{"compound": "a free-standing (-101) film of 8 cation layers cut from monoclinic (P21/c) HfO2", "system": "with 1 NH3 taken up on each face per 35 Å² cell", "method": "r2SCAN+rVV10", "remark": "not checked against measurements; sensitive to the arrangement of H", "mean bond length of NH3 bound to 1 cation (at the face with the lower vacuum level) [Å]": 2.35, "mean Bader charge of NH3 bound to 1 cation (at the face with the lower vacuum level) [e]": 0.06, "mean bond length of O bound to 2 cations (at the face with the lower vacuum level) [Å]": 2.05, "mean Bader charge of O bound to 2 cations (at the face with the lower vacuum level) [e]": -1.30, "mean bond length of O bound to 3 cations (at the face with the lower vacuum level) [Å]": 2.10, "mean Bader charge of O bound to 3 cations (at the face with the lower vacuum level) [e]": -1.31}
{"compound": "unsupported (101) nanosheet comprising 5 cationic layers of t-Hf0.5Zr0.5O2 (P42/nmc)", "system": "cations ordered in alternating Hf and Zr planes, 1 NH3 added to each face of the 45 Å² surface cell, Miller indices for a 3.6 × 3.6 × 5.2 Å cell", "method": "r2SCAN+rVV10", "remark": "not checked against measurements; it may have no barrier to the lower form; sensitive to the arrangement of H; only metastable", "mean bond length of NH3 bound to 1 cation (at the face with the higher vacuum level) [Å]": 2.31, "mean Bader charge of NH3 bound to 1 cation (at the face with the higher vacuum level) [e]": 0.08, "mean bond length of O bound to 2 cations (at the face with the higher vacuum level) [Å]": 2.05, "mean Bader charge of O bound to 2 cations (at the face with the higher vacuum level) [e]": -1.31, "mean bond length of O bound to 3 cations (at the face with the higher vacuum level) [Å]": 2.16, "mean Bader charge of O bound to 3 cations (at the face with the higher vacuum level) [e]": -1.34}
{"compound": "unsupported (001) nanosheet comprising 6 cationic layers of t-ZrO2 (P42/nmc)", "system": "NH3 adsorbed on both surfaces at 2 per 26 Å² each, indexed to lattice parameters 3.6, 3.6 and 5.2 Å", "method": "r2SCAN+rVV10", "remark": "not checked against measurements; it may have no barrier to the lower form; only metastable", "mean bond length of NH3 bound to 1 cation (at the surface) [Å]": 2.49, "mean Bader charge of NH3 bound to 1 cation (at the surface) [e]": 0.01, "mean bond length of O bound to 2 cations (at the surface) [Å]": 2.05, "mean Bader charge of O bound to 2 cations (at the surface) [e]": -1.31, "mean bond length of O bound to 3 cations (at the surface) [Å]": 2.16, "mean Bader charge of O bound to 3 cations (at the surface) [e]": -1.35}